Calculated properties

formula; symmetry; system; method; remark; result; lab value
KNaNiF₆; F4̄3m; -; r²SCAN; doubtful; harmonic mean of the directional hole effective masses 6.140 m₀; -
alpha-Li₃N; -; neutral nitrogen monovacancy, 32 atoms per supercell; HSE; -; "theoretical maximum bandgap in the neighbourhood of the Fermi energy 0.884 eV; theoretical occupied-unoccupied gap 0.000 eV"; undoped Li3N (P6/mmm): band gap = 2.2 eV (300 K)